Simulation summary

According to r²SCAN, niobium substituting for scandium (8-fold site) in Ge3Sc5 in #193 (with 10% niobium) has an a of 7.923 Å, a unit-cell edge length c of 5.789 Å, a mean dopant–neighbour distance over the 8 closest atoms of 2.833 Å and a volumetric strain based on volume per atom of -2.236 %.